Computed values

crystal  space group  functional  result
NpO5Pb2  Immm  r2SCAN+U  mean Bader atomic volume of lead 22.2 Å3; mean Bader atomic volume of neptunium 14.1 Å3; mean Bader atomic volume of oxygen 14.6 Å3
HfZrGe2Sb2  P4mm  DFT (r2SCAN)  mean Bader atomic volume of hafnium 14.8 Å3; mean Bader atomic volume of zirconium 14.9 Å3; mean Bader atomic volume of germanium 20.5 Å3; mean Bader atomic volume of antimony 27.5 Å3
Ag2F6Ge  P21/c  DFT (r2SCAN)  mean Bader atomic volume of silver 19.4 Å3; mean Bader atomic volume of germanium 5.4 Å3; mean Bader atomic volume of fluorine 13.7 Å3
Al5Si  Cm  DFT (r2SCAN)  mean Bader atomic volume of aluminum 14.4 Å3; mean Bader atomic volume of silicon 21.6 Å3
Ag4EuIn8  I4/mmm  DFT (r2SCAN)  mean Bader atomic volume of europium 22.8 Å3; mean Bader atomic volume of silver 20.7 Å3; mean Bader atomic volume of indium 23.7 Å3
Ca2Ag3Au2  C2/m  DFT (r2SCAN)  mean Bader atomic volume of calcium 14.0 Å3; mean Bader atomic volume of silver 22.3 Å3; mean Bader atomic volume of gold 28.8 Å3
Y3Sc3IrTe2  P-62m  DFT (r2SCAN)  mean Bader atomic volume of yttrium 19.1 Å3; mean Bader atomic volume of scandium 14.7 Å3; mean Bader atomic volume of iridium 42.0 Å3; mean Bader atomic volume of tellurium 39.0 Å3
Cu2HgO  I41/amd  DFT (r2SCAN)  mean Bader atomic volume of copper 14.3 Å3; mean Bader atomic volume of mercury 30.4 Å3; mean Bader atomic volume of oxygen 10.9 Å3
Ac2GeI2  P-3m1  r2SCAN+rVV10  mean Bader atomic volume of actinium 28.3 Å3; mean Bader atomic volume of germanium 42.0 Å3; mean Bader atomic volume of iodine 53.1 Å3
Co3B  Pnma  DFT (r2SCAN)  mean Bader atomic volume of cobalt 9.9 Å3; mean Bader atomic volume of boron 7.3 Å3
Co2Nb9S6  P-62m  DFT (r2SCAN)  mean Bader atomic volume of cobalt 16.0 Å3; mean Bader atomic volume of niobium 14.8 Å3; mean Bader atomic volume of sulfur 22.5 Å3
Sr2LaBiO6  R-3  DFT (r2SCAN)  mean Bader atomic volume of strontium 17.9 Å3; mean Bader atomic volume of lanthanum 18.4 Å3; mean Bader atomic volume of bismuth 12.5 Å3; mean Bader atomic volume of oxygen 15.8 Å3